First-principles data

ωB97X-D3(BJ) gives the reactant complex of the gas-phase protolysis Ir(Me-amd)(CO)2 + HI → IrI(CO)2 + HMe-amd (singlet; HMe-amd: N,N'-dimethylacetamidine, Me-amd: N,N'-dimethylacetamidinate) a r(H–N) for the bond made in the reaction of 2.76 Å and a Mayer bond order for the hydrogen–nitrogen bond established in the course of the reaction of 0.00.
ωB97X-D3(BJ) gives the product complex of the gas-phase protolysis Nb((CH3)3CN)(N(CH3)2)3 + CH3CH(CH3)OH → Nb(CH3CH(CH3)O)((CH3)3CN)(N(CH3)2)2 + HN(CH3)2 (total electron spin 0) a r(H–N) for the bond made in the reaction of 1.02 Å and a Mayer bond order for the hydrogen–nitrogen bond established in the course of the reaction of 0.94.
ωB97X-D3(BJ) predicts that an intermediate of the gas-phase protolysis SiH(N(CH3)2)3 + HBr → SiHBr(N(CH3)2)2 + HN(CH3)2 (singlet state, with the old Si-N and the new H-N as its only reacting bonds) has a r(H–N) for the bond made in the reaction of 1.09 Å and a Mayer bond order for the hydrogen–nitrogen bond established in the course of the reaction of 0.68.
ωB97X-D3(BJ) gives the transition state of the gas-phase reaction Ru(acac)2(CO) + cyclo[NHSiH2NHSiH2] → RuH(cyclo[NSiH2NHSiH2])(acac)2(CO) (singlet path; second reactant: a molecular model of a silazane ring of two Si; surface modeled: silicon nitride; acac: acetylacetonate) a length of the breaking H–N bond of 2.30 Å, a Mayer bond index of the breaking H···N bond of 0.00, a distance between the Ru and H atoms of the bond being made of 1.51 Å, a BO_Mayer(Ru–H) of the forming bond of 0.89, a distance between the Ru and N atoms of the bond being made of 2.03 Å and a BO_Mayer(Ru–N) of the forming bond of 0.66.
ωB97X-D3(BJ) gives the product complex of the gas-phase protolysis Sb(N(CH3)2)3 + HCl → Sb(N(CH3)2)2Cl + HN(CH3)2 (singlet) a r(H–N) for the bond made in the reaction of 1.01 Å and a Mayer bond order for the hydrogen–nitrogen bond established in the course of the reaction of 0.96.
ωB97X-D3(BJ) gives the product complex of the gas-phase protolysis Hf(N(CH3)2)3Cp + HCOOH → Hf(N(CH3)2)2(HCOO)Cp + HN(CH3)2 (singlet) a r(H–N) for the bond made in the reaction of 1.02 Å and a Mayer bond order for the hydrogen–nitrogen bond established in the course of the reaction of 0.92.
ωB97X-D3(BJ) gives the transition state of the gas-phase addition Mo((CH3)3CN)2Cl2 + NH3 → Mo((CH3)3CNH)((CH3)3CN)(NH2)Cl2 (on the singlet potential energy surface) a length of the breaking H–N bond of 1.46 Å, a Mayer bond index of the breaking H···N bond of 0.34, a distance between the Mo and N atoms of the bond being made of 2.21 Å, a BO_Mayer(Mo–N) of the forming bond of 0.65, a distance between the H and N atoms of the bond being made of 1.20 Å and a BO_Mayer(H–N) of the forming bond of 0.51.
ωB97X-D3(BJ) gives the product complex of the gas-phase protonolysis Al(N(CH3)2)3 + HBr → Al(N(CH3)2)2Br + HN(CH3)2 (total electron spin 0) a r(H–N) for the bond made in the reaction of 1.02 Å and a Mayer bond order for the hydrogen–nitrogen bond established in the course of the reaction of 0.94.
ωB97X-D3(BJ) gives the product complex of the gas-phase protolysis Sn(N(CH3)2)4 + HCOOH → Sn(N(CH3)2)3(HCOO) + HN(CH3)2 (singlet) a r(H–N) for the bond made in the reaction of 1.02 Å and a Mayer bond order for the hydrogen–nitrogen bond established in the course of the reaction of 0.94.
ωB97X-D3(BJ) gives the transition state of the gas-phase reaction Ru(C2H5)Cp(CO) + Si(NH2)(OSiH3)3 → RuH(NHSi(OSiH3)3)(C2H5)Cp(CO) (singlet path; second reactant: a molecular model of an amino group on oxide; surface modeled: silicon oxynitride) a length of the breaking H–N bond of 1.58 Å, a Mayer bond index of the breaking H···N bond of 0.16, a distance between the Ru and H atoms of the bond being made of 1.58 Å, a BO_Mayer(Ru–H) of the forming bond of 0.67, a distance between the Ru and N atoms of the bond being made of 2.12 Å and a BO_Mayer(Ru–N) of the forming bond of 0.49.